Simulation summary

crystal & space group & case & functional & remark & result \\
\hline
alpha-quartz SiO2 & P3221 & Hf on Si's site next to interstitial H, in its lowest form at each charge & HSE06 hybrid DFT & not checked against measurements & relaxation volume (charge -1, Fermi level at the valence band top) 29.4 Å³; relaxation volume (charge -1, Fermi level at the conduction band bottom) 12.5 Å³; slope of the formation energy with tensile biaxial strain in the (001) plane (charge -1, Fermi level at the valence band top) -89 meV/%; slope of the formation energy with tensile strain under uniaxial stress along [100] (charge -1, Fermi level at the valence band top, minimum over orientations) -73 meV/%; slope of the formation energy with tensile strain under uniaxial stress along [100] (charge -1, Fermi level at the valence band top, maximum over orientations) -9 meV/% \\
gas-phase dissociative electron attachment e⁻ + GaMe2(NC4H8) → GaMe(NC4H8)⁻ + CH3 & - & ligand: pyrrolidino & CCSD(T)//ωB97X-D3(BJ) & not checked against measurements & thermochemical threshold energy at 0 K 1.97 eV \\
unpassivated, adsorbate-free Si(001) surface, 2×1 & - & reaction H2S(g) → SH* + H* (dissociative adsorption) at neighbouring atoms of two dimers in one row (bare Si and bare Si), 2.36 nm² cell & r²SCAN+rVV10 & not checked against measurements & adsorption energy before reaction (negative if bound) -1.01 eV \\
gallium monoarsenide & - & Ga–vacancy defect pair (GaAs–VAs), net spin 1 μB at charge -2 and 0 μB at charge -3, in a metastable form at charge -2 & DD-r²SCAN & one charge is never the lowest (negative U); the same atoms are lower as another defect; such values missed their lab check & vertical emission energy if radiative (electron capture at charge -2) 0.18 eV; vertical photoionization energy (electron release from charge -3) 0.53 eV; vertical emission energy if radiative (hole capture at charge -3) 0.81 eV; vertical photoionization energy (hole release from charge -2) 1.17 eV \\